{"compound": "SnCuNi4", "space_group": "C2/m", "method": "BEEF-vdW", "remark": "doubtful: it includes the strain energy of another functional's geometry", "E_form [eV per atom]": -0.05}
{"compound": "In2AlB3P3Sb3", "space_group": "P31m", "method": "GGA-PBEsol", "E_form [eV per atom]": 0.08}
{"compound": "W2TaTi", "space_group": "F-43m", "method": "MACE-MPA-0 (machine-learned potential)", "minimum optical phonon frequency ω_min at the Γ point (imaginary modes negative) [1/cm]": 143.5}
{"compound": "(11-20)-oriented WNbTa2C2 surface", "space_group": "P3m1", "system": "4.6 Å slab", "method": "vdW-DF3-opt2", "remark": "doubtful: it includes the strain energy of another functional's geometry", "surface energy γ [J m-2]": 3.59}
{"compound": "MoRuGe4", "space_group": "P21/m", "system": "(010) surface, 7.0 Å film", "method": "r²SCAN", "workfunction [eV]": 4.62}
{"compound": "(10-10)-oriented Al3Ni2PdHf3 surface", "space_group": "P-62m", "system": "6.0 Å slab", "method": "r²SCAN", "workfunction [eV]": 4.04}
{"compound": "Ca2Pd3Sb2", "space_group": "C2/m", "system": "(100) surface, 5.0 Å film", "method": "HISS", "remark": "doubtful", "density of states N(E) averaged over approximately E_F ± 0.2 eV [states/eV per atom]": 0.359}
{"compound": "Ti2PbSnO6", "space_group": "I4mm", "method": "RS-DDH", "50th-percentile optical transition energy [eV]": 7.639}
{"compound": "(100)-oriented PdSr3Ba2 surface", "space_group": "Immm", "system": "4.4 Å slab", "method": "r²SCAN", "density of states N(E) averaged over approximately E_F ± 0.2 eV [states/eV per atom]": 1.477}
{"compound": "Sn3Ge11Si2", "space_group": "P3m1", "system": "neutral Sn-on-Ge antisite (site 3 of 11), 48-atom cell, from the pure elements", "method": "r²SCAN", "E_f [eV]": 0.06}
{"compound": "TiZrSe2Te2", "system": "neutral tellurium-on-selenium antisite in a sheet, periodic cell with 36 atoms", "method": "HSE", "workfunction [eV]": 5.00}
{"compound": "zirconium silicon telluride", "space_group": "P4/nmm", "system": "2D sheet, 1L", "method": "SevenNet-l3i5+D3(BJ) (machine-learned potential)", "cleavage energy E_cl [J m-2]": 0.89}
{"compound": "Co5Ni2", "space_group": "C2/m", "system": "(001) surface, 5.4 Å film", "method": "AM05", "density of states N(E) averaged over approximately E_F ± 0.2 eV [states/eV per atom]": 1.378, "electron spin polarization in an energy window around E_F [%]": -77.02, "maximum site-projected spin moment [μB]": 1.959}
{"compound": "ZnLa2Mg", "space_group": "P4/mmm", "system": "hafnium at the lanthanum position, 1/16 substitution", "method": "r²SCAN", "substitution energy [eV]": 1.24}
{"compound": "BiSr4P2", "space_group": "I-42d", "method": "SG4", "density of states N(E) averaged over approximately E_F ± 0.4 eV [states/eV per atom]": 0.755}
{"compound": "Sr3Sn4Sb", "space_group": "I4/mcm", "system": "La substituting for Sr (11-fold site), 1 in 12", "method": "r²SCAN", "a [Å]": 8.948, "c [Å]": 12.77, "average of the 11 shortest interatomic distances from the doping site [Å]": 3.627, "change in cell volume per atom [%]": -0.820}